Simulation summary

We ran DFT-r2SCAN on the Y2RhSn(010) surface [P21/m] (7.7 Å slab) and found that its work function is 3.4 eV.
We ran DFT-r2SCAN on the (110) surface of Cr5Ir [P4/mmm] (4.0 Å film) (remark: doubtful) and found that its work function is 4.8 eV.
We ran MGGAC on the Ti2PtSi2(100) surface [P4/mbm] (12.4 Å slab) and found that its work function is 4.0 eV.
We ran DFT-PBEsol on the CeTiGe(100) surface [I4/mmm] (8.0 Å slab) and found that its work function is 3.0 eV.
We ran DFT (LDA) on the RhZnSn(110) surface [F-43m] (10.7 Å slab) and found that its work function is 4.7 eV.
When a neutral Cl-on-Os antisite in a sheet of OsO2Cl2 (20-atom cell) is calculated with DFT-r2SCAN, the work function is 7.3 eV.
When the (010) surface of Ca2PtAu [Amm2] (7.8 Å film) is calculated with DFT (LDA), the work function is 3.3 eV.
We ran DFT-r2SCAN on the (110) surface of Ti4CO [I41md] (9.9 Å film) and found that its work function is 3.4 eV.
When the (100) surface of LaPtBN [P4/nmm] (5.7 Å film) is calculated with DFT-PBEsol, the work function is 3.2 eV.
We ran DFT-HSE06 on the (110) surface of Mg3Sc4Ru [P4/mmm] (11.4 Å film) and found that its work function is 3.5 eV.
We ran DFT-HSE06 on the (100) surface of MgLaSn [I4/mmm] (9.1 Å film) and found that its work function is 3.4 eV.
We ran DFT-PBEsol on the (11-20) surface of Ti3WRu4 [R-3m] (8.6 Å film) and found that its work function is 4.6 eV.